rSCAN run on ordered NbSe₀.₇₅S₁.₂₅, 2D sheet finished: work function φ = 6.04 eV
PBE run on InAlSc₂O₆ [R3] finished: mixing energy relative to ScInO₃ and ScAlO₃ in the R32 structure = -5.434 meV/atom
PBEsol run on dicalcium nitride [R3̄m], (112̄0) surface plane, 7.1 Å film finished: average nearest-neighbor distance ⟨dNN⟩ = 2.213 Å, height difference between the highest and lowest nuclei in the film = 5.358 Å, shortest interatomic distance = 2.169 Å
PBE run on Al₂Ga₂P₃As [R3m], (112̄0) surface plane, 9.8 Å film finished: surface energy σ = 0.76 J m-2